Computed values

- UAs2 in P4/nmm: PBE0 m_spin(U) 1.94 μ_B; vs experimental value: ordered moment 1.6 μB (tetragonal, for U, neutron diffraction)
- uranium tetraboride in P4/mbm, #127: revPBE m_spin(U) 1.08 μ_B
- uranium trisilicide in Pm-3m, #221: MS2 m_spin(U) 0.00 μ_B
- uranium diboride in P6/mmm, #191: DFT (r2SCAN) m_spin(U) 1.02 μ_B
- rock-salt uranium monoxide: optB88-vdW m_spin(U) 1.64 μ_B